ScRh4 (I4/m) | HSE06 | electronic density of states near the Fermi level (within about 0.2 eV): 0.669 states/eV per atom
TiTaWAl (#99) | r2SCAN | electronic density of states near the Fermi level (within about 0.2 eV): 0.531 states/eV per atom | Fermi-surface average of v_F: 3.121 10⁵ m/s
KZrTe2 (#160) | MS0 | electronic density of states near the Fermi level (within about 0.2 eV): 0.572 states/eV per atom | Fermi-surface average of v_F: 3.954 10⁵ m/s
Ti2Mo2N3 (#139) | vdW-DF3-opt1 | electronic density of states near the Fermi level (within about 0.2 eV): 0.391 states/eV per atom
Hf5C4N(001) (#87), 4.6 Å thick film | r2SCAN | electronic density of states near the Fermi level (within about 0.2 eV): 0.240 states/eV per atom
Ag7Cu2(100) (#12), 8.6 Å thick film | HSE06 | electronic density of states near the Fermi level (within about 0.2 eV): 0.242 states/eV per atom
Y3RhPd2InSn2 (#38) | SOGGA | electronic density of states near the Fermi level (within about 0.2 eV): 0.557 states/eV per atom
Sc3Pd2Al3Si(10-10) (#189), 18.4 Å thick film | r2SCAN+SOC | electronic density of states near the Fermi level (within about 0.2 eV): 0.440 states/eV per atom
CuGaTe2 (P3m1) | PBEsol | electronic density of states near the Fermi level (within about 0.2 eV): 0.238 states/eV per atom | Fermi-surface average of v_F: 3.337 10⁵ m/s
TiZrTaSe6 (R3), sheet, 1 layer | r2SCAN+D3(BJ) (remark: doubtful) | electronic density of states near the Fermi level (within about 0.2 eV): 0.450 states/eV per atom
PdZrSb2(100) (#129), 6.3 Å thick film | r2SCAN (remark: doubtful) | electronic density of states near the Fermi level (within about 0.2 eV): 0.534 states/eV per atom
HfCoSi (#139) | mBEEF | electronic density of states near the Fermi level (within about 0.2 eV): 0.561 states/eV per atom
RuB (#109) | PBEsol | electronic density of states near the Fermi level (within about 0.2 eV): 0.645 states/eV per atom | Fermi-surface average of v_F: 3.126 10⁵ m/s
Co, film, in (0001) orientation,, slab thickness of about 15 Å | HSE06 | electronic density of states near the Fermi level (within about 0.2 eV): 0.242 states/eV per atom | degree of spin polarisation around E_F: -14.45 % | largest single-site spin moment (m_max): 2.139 Bohr magnetons
Ti2WB2 (P4/mbm) | r2SCAN | electronic density of states near the Fermi level (within about 0.2 eV): 0.431 states/eV per atom
La3B2N4(100) (#71), 3.6 Å thick film | r2SCAN | electronic density of states near the Fermi level (within about 0.2 eV): 0.426 states/eV per atom